First-principles data

With PBEsol ΔSCF on r2SCAN+rVV10 geometries, we obtain for an O atom (in C5H9O2; bonded to C, and to Si of the surface; accepting an H bond from O) of reacted acetylacetone (enol) (turned into C5H9O2 (with H from the slab, on Si)) on α-cristobalite SiO₂(101), 4.9 Si-H nm⁻² (coverage 0.61 × 10¹⁴ cm⁻²) (remark: its lab check passed, but had no case like this; other products may be lower) a binding energy Eb of the oxygen 1s level with respect to the vacuum level of the surface without adsorbates (calibrated to one measured line) of 537.62 eV and a ΔEB(O 1s) relative to the substrate line of -0.08 eV.
Calculations on an O atom (bonded to C) of intact adsorbed CO on pristine anatase TiO₂(101) (coverage 0.86 × 10¹⁴ cm⁻²) with r2SCAN ΔSCF on r2SCAN+rVV10 geometries (remark: less sure, as electrons probably drifted into a level that the hole pulls down) yield a binding energy Eb of the oxygen 1s level with respect to the vacuum level of the surface without adsorbates (calibrated to one measured line) of 541.24 eV, a ΔEB(O 1s) relative to the substrate line of 5.66 eV and an O 1s core-level shift from the substrate line (final-state part only) of 2.42 eV.
Calculations on a surface O atom (bonded to 2 Al; 2.8 Å below the adsorbate-free surface's top heavy atom) beside reacted acetylacetone (enol) (split into C5H7O2 (on Al) and H (on O)) on clean a-Al₂O₃ slab (coverage 0.90 × 10¹⁴ cm⁻²) with HSE06 ΔSCF on r2SCAN+rVV10 geometries (remark: one small patch, and a learned potential made the glass; other products may be lower) yield a binding energy Eb of the oxygen 1s level with respect to the vacuum level of the surface without adsorbates (calibrated to one measured line) of 536.10 eV and a ΔEB(O 1s) relative to the substrate line of -0.73 eV.
With HSE06 ΔSCF on r2SCAN+rVV10 geometries, we obtain for a surface O atom (bonded to 3 Hf; 3.9 Å below the adsorbate-free surface's top heavy atom) beside reacted SiH3Cl (split into SiH3 (on O) and Cl (on Hf)) on a-HfO₂ (6.7 OH/nm²) (coverage 0.84 × 10¹⁴ cm⁻²) (remark: its lab check passed, but had no case like this; one small patch, and a learned potential made the glass; other products may be lower) a binding energy Eb of the oxygen 1s level with respect to the vacuum level of the surface without adsorbates (calibrated to one measured line) of 534.19 eV and a ΔEB(O 1s) relative to the substrate line of -0.16 eV.